Simulation summary

When ordered TiTe₁.₅Se₁.₅ [Pm] is calculated with r2SCAN+rVV10 (remark: doubtful: it includes the strain energy of another functional's geometry), the energy of mixing from TiSe3 and TiTe3 in the P21/m structure is 8.169 meV/atom.